According to rigid-ion Morse (force field), Mg<sub>5</sub>ZnO<sub>6</sub> (C2/m) ((001) biaxial strain, ε = -3%) has a strain energy E<sub>s</sub> of 19.71 meV per atom and a mean in-plane stress σ<sub>∥</sub> (positive = tensile) of -11.63 GPa.
At the GFN1-xTB (tight binding) level, GeSi5N8 (Pm) (-1% biaxial strain in the (001) plane) shows a strain energy E<sub>s</sub> of 2.320 meV per atom and a mean in-plane stress σ<sub>∥</sub> (positive = tensile) of -3.256 GPa.
At the DFT-PBE level, an ultrathin sheet of SnSSe (uniaxially strained in-plane by -1.5%, normal to a shortest lattice vector) shows a strain energy E<sub>s</sub> of 1.960 meV per atom and a uniaxial membrane stress (negative in compression) of -0.938 N/m.
At the DFT (r2SCAN) level, ordered ZnSe<sub>0.5</sub>Te<sub>0.5</sub> (P3m1) ((11-20) biaxial strain, ε = -1.5%) shows a strain energy E<sub>s</sub> of 4.388 meV per atom and a mean in-plane stress σ<sub>∥</sub> (positive = tensile) of -1.621 GPa.
According to PET-OMat-S (machine-learned potential), beta-iron monoboride ((001) biaxial strain, ε = -1%) has a strain energy E<sub>s</sub> of 2.245 meV per atom and a mean in-plane stress σ<sub>∥</sub> (positive = tensile) of -4.580 GPa.
According to DFT (LDA), β-tridymite silica (P6<sub>3</sub>/mmc) (uniaxial strain ∥ [1-100]: -1%) has a strain energy E<sub>s</sub> of 0.775 meV per atom and a uniaxial stress (+ tensile, − compressive) of -1.458 GPa.
According to EAM (force field), Mo<sub>6</sub>CoAg (Pm-3) ((001) biaxial strain, ε = +0.8%) has a strain energy E<sub>s</sub> of 2.914 meV per atom and a mean in-plane stress σ<sub>∥</sub> (positive = tensile) of 3.623 GPa.
According to DFT (r2SCAN), zinc-blende ZnS (F-43m) (-0.5% biaxial strain in the (111) plane) has a strain energy E<sub>s</sub> of 0.575 meV per atom and a mean in-plane stress σ<sub>∥</sub> (positive = tensile) of -0.811 GPa.
At the SevenNet-l3i5+D3(BJ) (machine-learned potential) level, Ba<sub>2</sub>ZrTiO<sub>6</sub> (Fm-3m) (under biaxial strain of +1.6% in the (110) plane, other dimensions fixed) shows a strain energy E<sub>s</sub> of 8.265 meV per atom and a mean in-plane stress σ<sub>∥</sub> (positive = tensile) of 5.720 GPa.
According to DFT (r2SCAN), BaSrZr2O6 (Imm2) (+1.2% uniaxial strain along [001]) has a strain energy E<sub>s</sub> of 1.475 meV per atom and a uniaxial stress (+ tensile, − compressive) of 2.913 GPa.
According to MACE-MPA-0 (machine-learned potential), PbCdTe<sub>2</sub> (C2/m) ((001) biaxial strain, ε = -1%) has a strain energy E<sub>s</sub> of 1.471 meV per atom and a mean in-plane stress σ<sub>∥</sub> (positive = tensile) of -0.749 GPa.
At the rigid-ion Morse (force field) level, SnGeO4 (P2/c) (+1% biaxial strain in the (001) plane) shows a strain energy E<sub>s</sub> of 2.738 meV per atom and a mean in-plane stress σ<sub>∥</sub> (positive = tensile) of 4.092 GPa.
At the GFN1-xTB (tight binding) level, In<sub>3</sub>P<sub>2</sub>As (P3m1) (under biaxial strain of +2% in the (0001) plane, other dimensions fixed) shows a strain energy E<sub>s</sub> of 9.113 meV per atom and a mean in-plane stress σ<sub>∥</sub> (positive = tensile) of 2.575 GPa.
At the DFT-PBE level, TiSi<sub>2</sub>O<sub>6</sub> (C222) ([001], [100] shear strain component = +1.5%) shows a strain energy E<sub>s</sub> of 0.198 meV per atom and a shear component of the stress tensor of 0.280 GPa.
At the PET-OMAD-S (machine-learned potential) level, ordered Al<sub>0.75</sub>Ga<sub>0.25</sub>Sb (P-43m) (under biaxial strain of +2% in the (001) plane, other dimensions fixed) shows a strain energy E<sub>s</sub> of 7.848 meV per atom and a mean in-plane stress σ<sub>∥</sub> (positive = tensile) of 2.140 GPa.
At the DFT-PBE level, Na2TaNbO6 (R3) (+2% biaxial strain in the (0001) plane) shows a strain energy E<sub>s</sub> of 6.542 meV per atom and a mean in-plane stress σ<sub>∥</sub> (positive = tensile) of 4.275 GPa.
At the SevenNet-l3i5 (machine-learned potential) level, In2GaSb3 (P3m1) (-3% uniaxial strain along [0001]) shows a strain energy E<sub>s</sub> of 4.074 meV per atom and a uniaxial stress (+ tensile, − compressive) of -1.241 GPa.
According to DFT-PBE, CdZn<sub>2</sub>S<sub>3</sub> (P3m1) ((0001) biaxial strain, ε = +2.4%) has a strain energy E<sub>s</sub> of 8.414 meV per atom and a mean in-plane stress σ<sub>∥</sub> (positive = tensile) of 2.623 GPa.
At the PBE+D3(BJ) level, TaMo<sub>3</sub>S<sub>6</sub>Se<sub>2</sub> (Imm2) (uniaxial strain ∥ [100]: +1%) shows a strain energy E<sub>s</sub> of 1.094 meV per atom and a uniaxial stress (+ tensile, − compressive) of 1.914 GPa.
At the DFT-PBEsol level, C<sub>3</sub>Si<sub>2</sub> (R3m) ((0001) biaxial strain, ε = +0.5%) shows a strain energy E<sub>s</sub> of 0.857 meV per atom and a mean in-plane stress σ<sub>∥</sub> (positive = tensile) of 2.827 GPa.
According to rev-vdW-DF2, K<sub>2</sub>PdCl<sub>4</sub> (potassium tetrachloropalladate(II)) (P4/mmm) ((001) biaxial strain, ε = +1.5%) has a strain energy E<sub>s</sub> of 1.358 meV per atom and a mean in-plane stress σ<sub>∥</sub> (positive = tensile) of 0.495 GPa.
According to PET-OMat-S (machine-learned potential), Sc2InN3 (C2/m) (+3.6% shear strain between [010] and [001]) has a strain energy E<sub>s</sub> of 5.630 meV per atom and a shear component of the stress tensor of 4.109 GPa.
According to SevenNet-0 (machine-learned potential), V2RuCoSi2 (R-3m) (-1% biaxial strain in the (0001) plane) has a strain energy E<sub>s</sub> of 1.521 meV per atom and a mean in-plane stress σ<sub>∥</sub> (positive = tensile) of -1.405 GPa.
According to Tersoff (force field), GeSi<sub>11</sub> (Pmm2) (uniaxial strain ∥ [010]: +2%) has a strain energy E<sub>s</sub> of 3.518 meV per atom and a uniaxial stress (+ tensile, − compressive) of 2.798 GPa.
At the PET-OMAD-S (machine-learned potential) level, NbWCN (P3m1) (+2.4% biaxial strain in the (0001) plane) shows a strain energy E<sub>s</sub> of 20.57 meV per atom and a mean in-plane stress σ<sub>∥</sub> (positive = tensile) of 12.55 GPa.
According to CHGNet 0.3.0 (machine-learned potential), hcp Pd (P63/mmc) (+2.25% shear strain between [1-100] and [0001]) has a strain energy E<sub>s</sub> of 0.566 meV per atom and a shear component of the stress tensor of 0.532 GPa.
According to optB88-vdW, PbGe<sub>4</sub> (I-4m2) ((001) biaxial strain, ε = +2.4%) has a strain energy E<sub>s</sub> of 6.838 meV per atom and a mean in-plane stress σ<sub>∥</sub> (positive = tensile) of 1.470 GPa.
At the DFT-PBEsol level, Al<sub>3</sub>P<sub>2</sub>As (P3m1) ((0001) biaxial strain, ε = -2.4%) shows a strain energy E<sub>s</sub> of 14.22 meV per atom and a mean in-plane stress σ<sub>∥</sub> (positive = tensile) of -4.538 GPa.
At the PET-OMat-S (machine-learned potential) level, Co3Ni3Sn4S4 (Cm) (+1.6% biaxial strain in the (001) plane, other dimensions held) shows a strain energy E<sub>s</sub> of 4.702 meV per atom and a mean in-plane stress σ<sub>∥</sub> (positive = tensile) of 2.758 GPa.
At the DFT-PBE level, ordered In<sub>0.8</sub>Ga<sub>0.2</sub>Bi (R3m) ((0001) biaxial strain, ε = +0.75%) shows a strain energy E<sub>s</sub> of 0.831 meV per atom and a mean in-plane stress σ<sub>∥</sub> (positive = tensile) of 0.428 GPa.
According to MACE-MPA-0 (machine-learned potential), TiTaSi4 (Amm2) (-0.5% uniaxial strain along [010]) has a strain energy E<sub>s</sub> of 0.277 meV per atom and a uniaxial stress (+ tensile, − compressive) of -1.240 GPa.
According to PET-OMat-S+D3(BJ) (machine-learned potential), ordered In<sub>0.8</sub>Al<sub>0.2</sub>P (R3m) (uniaxial strain ∥ [0001]: +2%) has a strain energy E<sub>s</sub> of 3.462 meV per atom and a uniaxial stress (+ tensile, − compressive) of 2.303 GPa.